DFT results

GW (G₀W₀@r2SCAN) run on HfGe₂SiO₈ (space group Pm), V_{Si}[0] defect, supercell of 48 atoms finished: calculated widest gap near the Fermi level = 2.172 eV, calculated gap between filled and empty levels = 1.249 eV